Computed values

With GGA-PBEsol, we obtain for rock-salt MgO with 1 Be for Mg in 16 formula units ((001) film at 0% biaxial strain, space group R3m, pseudocubic axes a ≤ b, single domain at 0 K and fixed strain) (remark: the same calculation in r2SCAN+rVV10 missed its lab check; r2SCAN+rVV10 misses the rise in permittivity seen in real (Be,Mg)O films) a lowest principal static permittivity of 10.2, a middle principal static permittivity of 10.2 and a highest principal static permittivity of 11.0.